Calculated properties

## gaseous GeCl3I⁺, doublet, cation of: trichloroiodogermane
ωB97X-D3(BJ) results
largest Cl-Ge-I angle: 106 degrees